Computed values

NiCo<sub>3</sub>Si<sub>4</sub> in R3, no. 146, (11-20) biaxial strain, ε<sub>∥</sub> = +2%, ε<sub>⊥</sub> = 0 / PBEsol (remark: doubtful) / energy relative to the unstrained cell 13.44 meV/atom
MgZnGe2O6 in R3, +1.5% biaxial strain in the (0001) plane / PBEsol / energy relative to the unstrained cell 5.413 meV/atom / mean in-plane stress, positive in tension 6.227 GPa
Sn<sub>3</sub>Si<sub>5</sub> in P-43m, no. 215, +2.4% uniaxial deformation along [111], cell otherwise fixed / MACE-MPA-0 (machine-learned potential) / energy relative to the unstrained cell 5.053 meV/atom / uniaxial stress, positive in tension 2.542 GPa
Ag<sub>2</sub>Au<sub>5</sub> in R-3m, no. 166, (0001)-plane biaxial strain: +0.75% / PET-OMAD-S (machine-learned potential) / energy relative to the unstrained cell 0.938 meV/atom / mean in-plane stress, positive in tension 1.161 GPa
RuMo<sub>7</sub>N<sub>8</sub> in P-3m1, no. 164, (0001)-plane biaxial strain: -0.5% / PET-OMAD-S (machine-learned potential) / energy relative to the unstrained cell 0.886 meV/atom / mean in-plane stress, positive in tension -2.913 GPa
HfTaNbC3 in P3m1, -1% uniaxial strain along [0001] / MACE-MPA-0 (machine-learned potential) / energy relative to the unstrained cell 1.756 meV/atom / uniaxial stress, positive in tension -4.828 GPa
orthorhombic PtGe, (001)-plane biaxial strain: +1.5% / PET-OMat-S (machine-learned potential) / energy relative to the unstrained cell 4.488 meV/atom / mean in-plane stress, positive in tension 2.756 GPa
Mo<sub>2</sub>SeTe<sub>3</sub> in P3m1, no. 156, -1% strain applied along the [0001] axis / LDA / energy relative to the unstrained cell 0.538 meV/atom / uniaxial stress, positive in tension -0.577 GPa
InGa2AlSb4 in Pmm2, -0.8% biaxial strain in the (001) plane / PET-OMAD-S (machine-learned potential) / energy relative to the unstrained cell 0.805 meV/atom / mean in-plane stress, positive in tension -0.533 GPa
Ga<sub>2</sub>InAl<sub>5</sub>Sb<sub>2</sub>As<sub>6</sub> in Pm, no. 6, +2% uniaxial deformation along [010], cell otherwise fixed / MACE-MPA-0 (machine-learned potential) / energy relative to the unstrained cell 3.216 meV/atom / uniaxial stress, positive in tension 1.973 GPa
AlGa<sub>5</sub>P<sub>5</sub>As in Cm, no. 8, (001) biaxial strain, ε<sub>∥</sub> = +1%, ε<sub>⊥</sub> = 0 / MACE-MPA-0 (machine-learned potential) / energy relative to the unstrained cell 2.270 meV/atom / mean in-plane stress, positive in tension 1.640 GPa
L10 NiCu, +3% uniaxial deformation along [100], cell otherwise fixed / PET-MAD-S 1.6 (machine-learned potential) / energy relative to the unstrained cell 8.517 meV/atom / uniaxial stress, positive in tension 8.010 GPa